First-principles data

Within PBEsol ΔSCF on r2SCAN+rVV10 geometries, a Sn atom (in C6H18N3Sn; bonded to 3 N, and to 3 O of the surface) of the adsorbed product of the step O-H* + Sn(NMe2)4 → O-Sn(NMe2)3* + HNMe2 on hydroxylated m-HfO2(-111) with 2.3 terminal OH, 2.3 bridging OH and 2.3 H2O per nm² (coverage 0.76 per nm²) (remark: not checked against measurements; the product may have lower forms) is found to have a ΔEB(Sn 3d5/2) relative to Sn bonded to 4 N in gas-phase TDMASn of -0.50 eV.